Task: estimate the optB86b-vdW result for Re at the Pb position in altaite (PbTe) (x_Re = 6.25%) (remark: doubtful: the moment doesn't fit the electron count, so bands are partly filled on this k-mesh).
Answer: net spin magnetization integrated over the cell 1.212 Bohr magnetons and largest local magnetic moment (spin contribution) 0.849 Bohr magnetons

Q: What does r2SCAN+D3(BJ) give for Cd substituting for Ag (site 2 of 2) in Sc3PdAg3O8 in C2/m (1 in 6)?
A: The net spin magnetization integrated over the cell is 1 Bohr magnetons and the largest local magnetic moment (spin contribution) is 0.305 Bohr magnetons.

Q: What does r2SCAN give for a neutral Br monovacancy in Rb2PdI2Br4 in I4/mmm (36 atoms/cell)?
A: The net spin magnetization integrated over the cell is 1 Bohr magnetons and the largest local magnetic moment (spin contribution) is 0.463 Bohr magnetons.

Q: What does PBEsol give for a neutral Ga vacancy (site 4 of 4) in InGa4Al3N8 in Pm (64-atom cell)?
A: The net spin magnetization integrated over the cell is 3 Bohr magnetons and the largest local magnetic moment (spin contribution) is 0.509 Bohr magnetons.

Q: What does PBEsol give for a neutral U monovacancy in UOSe in P4/nmm (24 atoms/cell)?
A: The net spin magnetization integrated over the cell is 9.959 Bohr magnetons and the largest local magnetic moment (spin contribution) is 1.255 Bohr magnetons.

Q: What does AM05 give for As at the O position (next to 1 Fe) in K2NaFeO3 in Cmme (sublattice concentration 1/12)?
A: The net spin magnetization integrated over the cell is 1 Bohr magnetons and the largest local magnetic moment (spin contribution) is 3.567 Bohr magnetons.

Q: What does rVV10 give for Fe at the S position in GaS in R-3m (sublattice concentration 1/26)?
A: The net spin magnetization integrated over the cell is 2 Bohr magnetons and the largest local magnetic moment (spin contribution) is 2.282 Bohr magnetons.

Task: estimate the HSE06 result for Ru at the vanadium position in Hf3Ti2VN6 in P3m1 (sublattice concentration 1/4).
Answer: net spin magnetization integrated over the cell 2.357 Bohr magnetons and largest local magnetic moment (spin contribution) 1.230 Bohr magnetons

Q: What does rMS-RPBEl give for Zn at the Ga position (site 4 of 4) in ordered GaSe0.25S0.75 in P-6m2 (sublattice concentration 1/24) (remark: doubtful)?
A: The net spin magnetization integrated over the cell is 0.126 Bohr magnetons and the largest local magnetic moment (spin contribution) is 0.021 Bohr magnetons.

Q: What does PBEsol give for P at the S position in Mg2AgGaS4 in I-42m (sublattice concentration 1/16)?
A: The net spin magnetization integrated over the cell is 0.998 Bohr magnetons and the largest local magnetic moment (spin contribution) is 0.219 Bohr magnetons.

Q: What does r2SCAN+rVV10 give for a neutral O monovacancy (site 1 of 2) in Mg2FeTaO6 in R3 (40 atoms/cell) (remark: not the ground state)?
A: The net spin magnetization integrated over the cell is 18 Bohr magnetons and the largest local magnetic moment (spin contribution) is 3.921 Bohr magnetons.

Task: estimate the optB88-vdW result for Au substituting for Zn in MgZnSi2P4 in I-4 (1 in 5).
Answer: net spin magnetization integrated over the cell 0.925 Bohr magnetons and largest local magnetic moment (spin contribution) 0.151 Bohr magnetons

Task: estimate the r2SCAN result for Al at the Zn position in Ba2ZnNAs in P21/m (sublattice concentration 1/8) (remark: doubtful).
Answer: net spin magnetization integrated over the cell 0.245 Bohr magnetons and largest local magnetic moment (spin contribution) 0.006 Bohr magnetons

Q: What does PBEsol+SOC give for In substituting for Zn in SrZnCl4 in C2/c (1 in 4)?
A: The net spin magnetization integrated over the cell is 1 Bohr magnetons, the largest local magnetic moment (spin contribution) is 0.365 Bohr magnetons and the maximum absolute m_orb over all atomic sites is 0.001 Bohr magnetons.

Task: estimate the MS-B86bl result for Au at the Mg position in BaMgF4 in Cmcm (sublattice concentration 1/4).
Answer: net spin magnetization integrated over the cell 1 Bohr magnetons and largest local magnetic moment (spin contribution) 0.610 Bohr magnetons

Q: What does LDA give for a neutral H interstitial in SnPtS4 in P-3m1 (36-atom cell) (remark: doubtful)?
A: The net spin magnetization integrated over the cell is 0.004 Bohr magnetons and the largest local magnetic moment (spin contribution) is 0.001 Bohr magnetons.